Simulation summary

[optB88-vdW] Ti2NbAl9 in C2/m, Ga substituting for Al (site 1 of 4), 1 in 18: electronic density of states near the Fermi level (within about 0.4 eV) = 0.360 states/eV per atom